Crystal; Case; Functional; Remark; log₁₀(k_TST/s⁻¹) per bond (80 °C, [preassociated etchant] = 1 M)
the aqueous cleavage of the Ge-N bond of Ge(OH)3-NH2 (a cluster model of the oxidised surface of a nitride of Ge) by HF with H3O⁺; 3 further explicit waters, etchant at 1 mol/L, its parts already together, associative path; PBE0-D3(BJ)/SMD//B3LYP-D4; "this method missed its lab check; the change with temperature is unreliable"; 4.8